Computed values

Y-211 (Y211) | r2SCAN | maximum phonon wavenumber 606 1/cm | highest zone-centre LO frequency 606 1/cm | mean vibrational frequency 287 1/cm | Debye temperature from the mean phonon frequency 550 K | largest gap in the phonon spectrum 0 1/cm | vibrational energy at 0 K 53.4 meV atom⁻¹
alpha-strontium pyrovanadate | r2SCAN | maximum phonon wavenumber 970 1/cm | highest zone-centre LO frequency 970 1/cm | mean vibrational frequency 369 1/cm | Debye temperature from the mean phonon frequency 707 K | largest gap in the phonon spectrum 165 1/cm | vibrational energy at 0 K 68.6 meV atom⁻¹
As1 Mn2 P1 Sr1 (space group I4mm) | r2SCAN | maximum phonon wavenumber 313 1/cm | highest zone-centre LO frequency 313 1/cm | mean vibrational frequency 169 1/cm | Debye temperature from the mean phonon frequency 325 K | largest gap in the phonon spectrum 20 1/cm | vibrational energy at 0 K 31.5 meV atom⁻¹
bismuth magnesium hafnium oxide Bi2MgHfO6 (space group P21/c) | r2SCAN | maximum phonon wavenumber 659 1/cm | mean vibrational frequency 288 1/cm | Debye temperature from the mean phonon frequency 552 K | largest gap in the phonon spectrum 35 1/cm | vibrational energy at 0 K 53.5 meV atom⁻¹ | isochoric specific heat capacity (298 K) 0.288 J/g·K
scandium molybdenum oxide Sc2MoO6 (space group P42/mnm) | r2SCAN | maximum phonon wavenumber 832 1/cm | mean vibrational frequency 372 1/cm | Debye temperature from the mean phonon frequency 713 K | largest gap in the phonon spectrum 23 1/cm | vibrational energy at 0 K 69.1 meV atom⁻¹ | isochoric specific heat capacity (298 K) 0.601 J/g·K
tellurium dioxide (space group P-1) | r²SCAN+rVV10 | maximum phonon wavenumber 757 1/cm | highest zone-centre LO frequency 755 1/cm | mean vibrational frequency 327 1/cm | Debye temperature from the mean phonon frequency 627 K | largest gap in the phonon spectrum 0 1/cm | vibrational energy at 0 K 60.8 meV atom⁻¹ [expt.: TeO2 (tetragonal, P41212): Debye temperature 232 K (single crystal, from elastic constants extrapolated to 0 K, ultrasonic elastic constants)]
lithium thioantimonite (space group Pna21) | r2SCAN | maximum phonon wavenumber 446 1/cm | highest zone-centre LO frequency 446 1/cm | mean vibrational frequency 230 1/cm | Debye temperature from the mean phonon frequency 440 K | largest gap in the phonon spectrum 11 1/cm | vibrational energy at 0 K 42.7 meV atom⁻¹
Bi1 Mn2 O6 P1 (space group Pnma) | r²SCAN+U | maximum phonon wavenumber 1119 1/cm | mean vibrational frequency 385 1/cm | Debye temperature from the mean phonon frequency 739 K | largest gap in the phonon spectrum 321 1/cm | vibrational energy at 0 K 71.7 meV atom⁻¹ | isochoric specific heat capacity (298 K) 0.414 J/g·K
Na3AuS2 (space group R-3c) | r2SCAN | maximum phonon wavenumber 381 1/cm | highest zone-centre LO frequency 381 1/cm | mean vibrational frequency 163 1/cm | Debye temperature from the mean phonon frequency 312 K | largest gap in the phonon spectrum 79 1/cm | vibrational energy at 0 K 30.3 meV atom⁻¹
La2AgP2O (space group C2/m) | r2SCAN | maximum phonon wavenumber 450 1/cm | mean vibrational frequency 192 1/cm | Debye temperature from the mean phonon frequency 368 K | largest gap in the phonon spectrum 25 1/cm | vibrational energy at 0 K 35.7 meV atom⁻¹ | isochoric specific heat capacity (298 K) 0.295 J/g·K
strontium hydride chloride (space group P4/nmm) | r2SCAN | maximum phonon wavenumber 1075 1/cm | highest zone-centre LO frequency 1075 1/cm | mean vibrational frequency 382 1/cm | Debye temperature from the mean phonon frequency 733 K | largest gap in the phonon spectrum 557 1/cm | vibrational energy at 0 K 71.1 meV atom⁻¹
Ba3GdInS6 (space group R-3c) | r²SCAN+rVV10 | maximum phonon wavenumber 315 1/cm | mean vibrational frequency 159 1/cm | Debye temperature from the mean phonon frequency 305 K | largest gap in the phonon spectrum 0 1/cm | vibrational energy at 0 K 29.6 meV atom⁻¹ | isochoric specific heat capacity (298 K) 0.295 J/g·K
intermetallic HoTl (space group Pm-3m) | r2SCAN | maximum phonon wavenumber 130 1/cm | mean vibrational frequency 72 1/cm | Debye temperature from the mean phonon frequency 139 K | largest gap in the phonon spectrum 0 1/cm | vibrational energy at 0 K 13.4 meV atom⁻¹ | isochoric specific heat capacity (298 K) 0.134 J/g·K
B2 iron rhodium (space group Pm-3m) | r2SCAN | maximum phonon wavenumber 274 1/cm | mean vibrational frequency 181 1/cm | Debye temperature from the mean phonon frequency 347 K | largest gap in the phonon spectrum 0 1/cm | vibrational energy at 0 K 33.7 meV atom⁻¹ | isochoric specific heat capacity (298 K) 0.294 J/g·K
magnesium gallate (space group P4122) | r2SCAN | maximum phonon wavenumber 748 1/cm | highest zone-centre LO frequency 748 1/cm | mean vibrational frequency 401 1/cm | Debye temperature from the mean phonon frequency 769 K | largest gap in the phonon spectrum 0 1/cm | vibrational energy at 0 K 74.6 meV atom⁻¹
Ba3 H2 O5 Sc2 (space group I4/mmm) | r2SCAN | maximum phonon wavenumber 875 1/cm | highest zone-centre LO frequency 875 1/cm | mean vibrational frequency 335 1/cm | Debye temperature from the mean phonon frequency 643 K | largest gap in the phonon spectrum 0 1/cm | vibrational energy at 0 K 62.3 meV atom⁻¹
Sc7BCl12 (space group R3) | r2SCAN (remark: may be too low, without LO-TO splitting) | maximum phonon wavenumber 522 1/cm
barium gadolinium copper selenide BaGdCuSe3 (space group Cmcm) | r²SCAN+rVV10 | maximum phonon wavenumber 212 1/cm | highest zone-centre LO frequency 212 1/cm | mean vibrational frequency 121 1/cm | Debye temperature from the mean phonon frequency 232 K | largest gap in the phonon spectrum 0 1/cm | vibrational energy at 0 K 22.4 meV atom⁻¹
NbOF3 (space group Cmcm) | r²SCAN+rVV10 | maximum phonon wavenumber 1031 1/cm | highest zone-centre LO frequency 1031 1/cm | mean vibrational frequency 324 1/cm | Debye temperature from the mean phonon frequency 621 K | largest gap in the phonon spectrum 20 1/cm | vibrational energy at 0 K 60.2 meV atom⁻¹
C8H16Ba2O14 (space group P-1) | r²SCAN+rVV10 | maximum phonon wavenumber 3600 1/cm | highest zone-centre LO frequency 3600 1/cm | mean vibrational frequency 1017 1/cm | Debye temperature from the mean phonon frequency 1951 K | largest gap in the phonon spectrum 1381 1/cm | vibrational energy at 0 K 189.2 meV atom⁻¹
intermetallic CoPd2 (space group Immm) | r2SCAN | maximum phonon wavenumber 238 1/cm | mean vibrational frequency 155 1/cm | Debye temperature from the mean phonon frequency 298 K | largest gap in the phonon spectrum 0 1/cm | vibrational energy at 0 K 28.9 meV atom⁻¹ | isochoric specific heat capacity (298 K) 0.262 J/g·K
copper(II) hexafluoroantimonate (space group P-1) | r²SCAN+rVV10 | maximum phonon wavenumber 722 1/cm | highest zone-centre LO frequency 722 1/cm | mean vibrational frequency 308 1/cm | Debye temperature from the mean phonon frequency 591 K | largest gap in the phonon spectrum 47 1/cm | vibrational energy at 0 K 57.3 meV atom⁻¹
B2 Ba1 Mo1 O6 (space group P-1) | r²SCAN+U | maximum phonon wavenumber 1411 1/cm | highest zone-centre LO frequency 1409 1/cm | mean vibrational frequency 500 1/cm | Debye temperature from the mean phonon frequency 959 K | largest gap in the phonon spectrum 222 1/cm | vibrational energy at 0 K 92.9 meV atom⁻¹
calcium scandate (space group Cmcm) | r2SCAN | maximum phonon wavenumber 714 1/cm | highest zone-centre LO frequency 714 1/cm | mean vibrational frequency 350 1/cm | Debye temperature from the mean phonon frequency 672 K | largest gap in the phonon spectrum 0 1/cm | vibrational energy at 0 K 65.1 meV atom⁻¹
As1 Be1 Cs1 O4 (space group Pna21) | r2SCAN | maximum phonon wavenumber 1031 1/cm | highest zone-centre LO frequency 1031 1/cm | mean vibrational frequency 413 1/cm | Debye temperature from the mean phonon frequency 792 K | largest gap in the phonon spectrum 146 1/cm | vibrational energy at 0 K 76.8 meV atom⁻¹
Pt1 S6 Te2 (space group C2/m) | r²SCAN+rVV10 | maximum phonon wavenumber 352 1/cm | mean vibrational frequency 204 1/cm | Debye temperature from the mean phonon frequency 392 K | largest gap in the phonon spectrum 11 1/cm | vibrational energy at 0 K 38.0 meV atom⁻¹ | isochoric specific heat capacity (298 K) 0.318 J/g·K
intermetallic Pr2Tl (space group Pmmn) | r2SCAN | maximum phonon wavenumber 135 1/cm | mean vibrational frequency 74 1/cm | Debye temperature from the mean phonon frequency 143 K | largest gap in the phonon spectrum 0 1/cm | vibrational energy at 0 K 13.8 meV atom⁻¹ | isochoric specific heat capacity (298 K) 0.152 J/g·K
Ba3 O9 Sc2 Te1 (space group P63mc) | r2SCAN | maximum phonon wavenumber 804 1/cm | highest zone-centre LO frequency 804 1/cm | mean vibrational frequency 311 1/cm | Debye temperature from the mean phonon frequency 596 K | largest gap in the phonon spectrum 30 1/cm | vibrational energy at 0 K 57.8 meV atom⁻¹
silver tantalum fluoride Ag6TaF12 (space group R-3) | r2SCAN (remark: may be too low, without LO-TO splitting) | maximum phonon wavenumber 679 1/cm
cesium silver zirconium telluride Cs2Ag2ZrTe4 (space group C222) | r²SCAN+rVV10 | maximum phonon wavenumber 237 1/cm | highest zone-centre LO frequency 237 1/cm | mean vibrational frequency 94 1/cm | Debye temperature from the mean phonon frequency 181 K | largest gap in the phonon spectrum 66 1/cm | vibrational energy at 0 K 17.5 meV atom⁻¹
potassium platinum hydride K3PtH5 (space group P4/mbm) | r2SCAN | maximum phonon wavenumber 2122 1/cm | mean vibrational frequency 585 1/cm | Debye temperature from the mean phonon frequency 1122 K | largest gap in the phonon spectrum 886 1/cm | vibrational energy at 0 K 108.8 meV atom⁻¹ | isochoric specific heat capacity (298 K) 0.452 J/g·K
calcium beryllium nitride CaBe2N2 (space group I4/mcm) | r2SCAN | maximum phonon wavenumber 1180 1/cm | highest zone-centre LO frequency 1152 1/cm | mean vibrational frequency 532 1/cm | Debye temperature from the mean phonon frequency 1021 K | largest gap in the phonon spectrum 0 1/cm | vibrational energy at 0 K 99.0 meV atom⁻¹